{"formula": "ZrTiPd2Si4", "sg": "P4mm", "xc": "HSE06", "formation energy [eV per atom]": -0.65}